First-principles data

Compound & System & Functional & Remark & Result \\
\hline
dried amorphous SiO2, with strained, exposed Si and 1.4 free OH per nm² & C atom (bonded to 3 H and Si; C-Si 1.87 Å; one of 5 alike) of intact adsorbed SiMe3(NHSiMe3), coverage 0.69 per nm² & r2SCAN on r2SCAN+rVV10 geometries & one small patch, and a learned potential made the glass; the surface is metastable, as it has a lower form & Bader charge of C (ground state) -0.78 e; Bader charge of C (with the core hole, counting its charge) -1.41 e; adsorbate's gain of Bader electrons with the core hole (which overstates the charge transfer) 0.07; range of the initial-state C 1s shifts over the like atoms (highest less lowest) 0.19 eV \\
amorphous Si3N4 with 4.3 NH2 and 4.3 NH per nm² & C atom (bonded to 3 H and N; C-N 1.46 Å) of intact adsorbed Zr(NMe2)4, coverage 0.86 per nm² & r2SCAN on r2SCAN+rVV10 geometries & one small patch, and a learned potential made the glass; the surface is metastable, as it has a lower form; partly dissociated, with a bond stretched by over 18%; a bond of the surface opens & Bader charge of C (ground state) 0.33 e; Bader charge of C (with the core hole, counting its charge) -0.78 e; adsorbate's gain of Bader electrons with the core hole (which overstates the charge transfer) 0.10 \\
bare RuAl(110) surface & C atom (bonded to 3 H and O; C-O 1.40 Å) of intact adsorbed Ti(OMe)4, surface concentration Γ = 1.00 nm⁻² & r2SCAN on r2SCAN+rVV10 geometries & - & Bader charge of C (ground state) 0.53 e; Bader charge of C (with the core hole, counting its charge) -0.55 e; adsorbate's gain of Bader electrons with the core hole (which overstates the charge transfer) 0.52 \\
amorphous Al2O3 surface with OH at an areal density of 7.2 nm⁻² & C atom (in C2H2; bonded to H and C, and to O of the surface) of reacted C2H2 (turned into C2H3O (with OH from the slab, on Al)), surface concentration Γ = 0.90 nm⁻² & r2SCAN on r2SCAN+rVV10 geometries & one small patch, and a learned potential made the glass; the surface is metastable, as it has a lower form; other products may be lower & Bader charge of C (ground state) 0.20 e; Bader charge of C (with the core hole, counting its charge) -0.60 e; adsorbate's gain of Bader electrons with the core hole (which overstates the charge transfer) 0.66 \\
bare (111)-oriented iridium surface & C atom (in CO; bonded to O, and to Ir of the surface; one of 2 alike) of reacted W(CO)6 (split into C4O4W (on Ir) and 2 × CO (on Ir)), surface concentration Γ = 0.98 nm⁻² & r2SCAN on r2SCAN+rVV10 geometries & other products may be lower & Bader charge of C (ground state) 1.01 e; Bader charge of C (with the core hole, counting its charge) 0.29 e; adsorbate's gain of Bader electrons with the core hole (which overstates the charge transfer) 1.14; range of the initial-state C 1s shifts over the like atoms (highest less lowest) 0.06 eV \\
amorphous HfO2 with 6.7 OH per nm² & C atom (in CHO2; bonded to H and 2 O) of reacted HCOOH (split into CHO2 (on Hf) and H (on O)), coverage 0.84 per nm² & r2SCAN on r2SCAN+rVV10 geometries & one small patch, and a learned potential made the glass; other products may be lower; less sure, as electrons probably drifted into a level that the hole pulls down & Bader charge of C (with the core hole, counting its charge) 0.51 e; adsorbate's gain of Bader electrons with the core hole (which overstates the charge transfer) 0.29 \\
Si(100)-(2×1), with one F on each dimer atom & C atom (bonded to H, N and C; one of 2 alike) of intact adsorbed pyridine, coverage 0.85 per nm² & r2SCAN on r2SCAN+rVV10 geometries & at best metastable, as a reacted form is lower & Bader charge of C (ground state) 0.45 e \\
Ru(0001), with a full layer of H in fcc hollows & C atom (bonded to 2 H and 2 C; one of 2 alike) of intact adsorbed 3-hexyne, coverage 0.99 per nm² & r2SCAN on r2SCAN+rVV10 geometries & at best metastable, as a reacted form is lower; a bond of the surface opens & Bader charge of C (ground state) 0.08 e; Bader charge of C (with the core hole, counting its charge) -1.08 e; adsorbate's gain of Bader electrons with the core hole (which overstates the charge transfer) 0.56; range of the initial-state C 1s shifts over the like atoms (highest less lowest) 0.19 eV \\
Mo(110), with half a layer of O in threefold hollows (2×1) & C atom (bonded to 2 H, C and S) of intact adsorbed HexSH, coverage 0.89 per nm² & r2SCAN on r2SCAN+rVV10 geometries & at best metastable, as a reacted form is lower & Bader charge of C (ground state) -0.11 e; Bader charge of C (with the core hole, counting its charge) -1.09 e; adsorbate's gain of Bader electrons with the core hole (which overstates the charge transfer) 0.68 \\
bare (110)-oriented tungsten surface & C atom (bonded to H and 2 C, and to 3 W of the surface) of intact adsorbed Ru(EtCp)2, surface concentration Γ = 0.88 nm⁻² & r2SCAN on r2SCAN+rVV10 geometries & partly dissociated, with a bond stretched by over 18% & Bader charge of C (ground state) -0.47 e; Bader charge of C (with the core hole, counting its charge) -1.19 e; adsorbate's gain of Bader electrons with the core hole (which overstates the charge transfer) 0.79 \\
hydroxylated monoclinic ZrO2(-111), with 4.5 bridging OH per nm² & C atom (in C6H17N2OZr; bonded to 3 H and N; one of 2 alike) of the adsorbed product of the step O-Zr(NEtMe)3* + H2O → O-Zr(NEtMe)2(OH)* + HNEtMe (earlier: Zr(NEtMe)4 binds at O-H and loses NEtMe as HNEtMe), coverage 0.75 per nm² & r2SCAN on r2SCAN+rVV10 geometries & the product may have lower forms & Bader charge of C (ground state) 0.28 e; Bader charge of C (with the core hole, counting its charge) -0.81 e; adsorbate's gain of Bader electrons with the core hole (which overstates the charge transfer) 0.15 \\
bare (0001)-oriented cobalt surface & C atom (in C4H4S; bonded to H and 2 C, and to Co of the surface; C-C 1.43 to 1.45 Å, C-surface Co 2.30 Å) of reacted thiophene (rearranged), surface concentration Γ = 1.19 nm⁻² & r2SCAN on r2SCAN+rVV10 geometries & other products may be lower & Bader charge of C (ground state) -0.15 e; Bader charge of C (with the core hole, counting its charge) -1.22 e; adsorbate's gain of Bader electrons with the core hole (which overstates the charge transfer) 0.85 \\